{"compound": "YScC3N6", "space_group": "P21/m", "system": "SL with (m, n) = (2, 2)", "method": "PET-OMAD-S (machine-learned potential)", "ΔEf [eV atom⁻¹]": -0.81}
{"compound": "AlSiSb", "space_group": "P3m1", "method": "HSE", "ΔEf [eV atom⁻¹]": -0.05}
{"compound": "palladium copper antimonide (Pd3Cu2Sb)", "space_group": "Cmmm", "method": "HSE", "ΔEf [eV atom⁻¹]": -0.40}
{"compound": "TiNbC", "space_group": "P3m1", "system": "3 + 3 superlattice", "method": "r²SCAN+SOC", "remark": "doubtful: it includes the strain energy of another functional's geometry", "ΔEf [eV atom⁻¹]": -0.67}
{"compound": "YScAu2Cd2", "space_group": "P4/mmm", "system": "1 + 1 superlattice", "method": "r²SCAN", "ΔEf [eV atom⁻¹]": -0.59}
{"compound": "V4MoWMnFe", "space_group": "Pm", "system": "SL with (m, n) = (2, 2)", "method": "GGA-PBEsol", "ΔEf [eV atom⁻¹]": -0.15}
{"compound": "BeHgSiGeAs4", "space_group": "I-4", "system": "3 + 3 superlattice", "method": "MACE-MPA-0 (machine-learned potential)", "ΔEf [eV atom⁻¹]": -0.05}
{"compound": "TaNbPt2Se6Te2", "space_group": "P3m1", "system": "SL with (m, n) = (1, 1)", "method": "optB88-vdW", "remark": "doubtful: it includes the strain energy of another functional's geometry", "ΔEf [eV atom⁻¹]": -0.45}